Al$_2$Mg$_6$Sr in P4/mmm; DFT (LDA) (remark: doubtful: it includes the strain energy of another functional's geometry); E$_{form}$ -0.07 eV per atom
Al$_2$Fe$_2$Ir$_2$MnTi in P$\bar{4}$m2; mBEEF (remark: doubtful: it includes the strain energy of another functional's geometry); E$_{form}$ -0.60 eV per atom
AlAsIn$_2$P$_2$ in P3m1; DFT-PBEsol; E$_{form}$ -0.28 eV per atom
TiNbZn4 in F-43m; DFT (LDA) (remark: doubtful: it includes the strain energy of another functional's geometry); E$_{form}$ -0.17 eV per atom
Br$_6$HfLi$_2$ in P$\bar{3}$1m; r2SCAN+D3(BJ); E$_{form}$ -1.89 eV per atom
Nb$_3$S$_2$Te$_4$ in P3m1; DFT (LDA) (remark: doubtful: it includes the strain energy of another functional's geometry); E$_{form}$ -0.66 eV per atom
Au$_3$Ni$_4$ in C2/m; LAK (remark: doubtful: it includes the strain energy of another functional's geometry); E$_{form}$ 0.17 eV per atom
Ni4VSi3 in Cmm2; OFR2; E$_{form}$ -0.32 eV per atom